Calculated properties

A lithium dopant on a zinc site adjacent to an oxygen vacancy in wurtzite zinc(II) oxide (P6_3mc) (q = 0, S = 1/2, approximate Cs symmetry) was studied in HSE (remark: this charge is never the stable one), where its total spin population on the Li atoms equals 0.05 electrons, its total spin population on the O atoms equals 0.32 electrons and its total spin population on the Zn atoms equals 0.63 electrons.
A lithium dopant on a magnesium site adjacent to a nitrogen dopant on an oxygen site in rock salt magnesia (q = 0, S = 1, near-C2v point group) was studied in r²SCAN on HSE06 geometries, where its total spin population on the Li atoms equals 0.01 electrons, its total spin population on the Mg atoms equals 0.04 electrons, its total spin population on the N atoms equals 1.50 electrons and its total spin population on the O atoms equals 0.44 electrons.
A magnesium dopant on a silicon site adjacent to a lithium interstitial in alpha-quartz silicon dioxide (0 charge state, S = 1/2, symmetry close to C1) was studied in r²SCAN on HSE06 geometries, where its total spin population on the Li atoms equals 0.00 electrons, its total spin population on the Mg atoms equals -0.01 electrons, its total spin population on the O atoms equals 1.02 electrons and its total spin population on the Si atoms equals -0.01 electrons.